monoclinic hafnium oxide (P2$_{1}$/c), N–Cu defect pair (N$_{\mathrm{O}}$–Cu$_{\mathrm{i}}$), charge +1, spin 1/2, on the O site with 3 Hf at a mean 2.08 Å, about C1 symmetry, nucleus: Cu with 1 N at 1.90 Å, 3 O at 1.94 to 1.95 Å and 2 Hf at 2.52 to 2.54 Å, part of the defect and with the most spin | HSE06 | spin-up minus spin-down electron count in the atom's Voronoi cell: 0.579 electrons | integrated s spin density inside the atomic PAW sphere: 0.002 electrons | spin-up minus spin-down p occupation in the atom's PAW sphere: -0.004 electrons | integrated d spin density inside the atomic PAW sphere: 0.590 electrons
4H-silicon carbide, O–S defect pair (O$_{\mathrm{C}}$–S$_{\mathrm{C}}$), 4H polytype, charge +1, spin 1/2, on the hexagonal site of C and the hexagonal site of C, about C1 symmetry, nucleus: Si with 3 C at 1.83 to 1.85 Å and 1 S at 2.17 Å, 4.55 Å from the atom with the most spin | PBEsol on HSE06 geometries (remark: probably depends on the cell's size; sensitive to the k-mesh) | spin-up minus spin-down electron count in the atom's Voronoi cell: 0.012 electrons